First-principles data

Task: estimate the rMS-RPBEl result for the Y-Li-In compound Y5LiIn4 in P4/mmm (at a pressure of 4 GPa).
Answer: calculated band gap 0.00 eV

Task: estimate the HLE17 result for a sheet of Ge2SeTe (+0.75% biaxial strain in its plane) (remark: doubtful).
Answer: electron affinity 4.42 eV

Task: estimate the HLE16 result for rubidium potassium silver antimonide (Rb2KAg3Sb2) in R-3m (remark: doubtful).
Answer: mean electron mass 0.30 m_e

Q: What does DFT (PBEsol) give for Sr3NiO4 in Pm-3m (remark: not the ground state)?
A: The Poisson's ratio (Hill average) is 0.273, the longitudinal speed of sound in a polycrystal is 5.746 km/s, the transverse speed of sound in a polycrystal is 3.210 km/s and the elastic Debye temperature is 430.1 K.